First-principles data

At the DSH level, the Au_In defect (site 2 of 2) in epsilon-InSe (1/16 substitution) shows a calculated energy of the lowest unoccupied state relative to the highest occupied state of 0.637 eV.

According to r2SCAN, the (11-20) BaInTeO6 surface (space group P312) (thickness t = 5.5 Å) has a surface energy γ of 0.94 J/m².

At the vdW-DF2 level, the P_Se defect in Te2Se (space group R3m) (1/16 substitution) shows a calculated widest DOS gap near the Fermi level E_F of 0.488 eV and a calculated energy of the lowest unoccupied state relative to the highest occupied state of 0.000 eV.

According to r2SCAN, the (001) NiAu2Sn4 surface (space group C2/m) (thickness t = 5.8 Å) has an E_vac − E_F of 4.62 eV.